[r2SCAN] NbRhPd2 in P4/mmm: formation energy = -0.44 eV/atom
[r2SCAN] trigonal ScCu2As2 in #164: formation energy = -0.63 eV/atom
[r2SCAN] tetragonal Ba2RhPd3In4 in #115: formation energy = -0.63 eV/atom
[r2SCAN] tetragonal Sr2PdCu4Sb3 in #115: formation energy = -0.53 eV/atom
[r2SCAN+rVV10] monoclinic Tl3Y2NpTe6 in #12: formation energy = -1.17 eV/atom
[r2SCAN] MoFe4Pt5 in P4/mmm: formation energy = -0.33 eV/atom
[r2SCAN+rVV10] rhombohedral NaPuTe2 in #166: formation energy = -1.37 eV/atom
[r2SCAN] cubic Ba4Zn in #221: formation energy = -0.02 eV/atom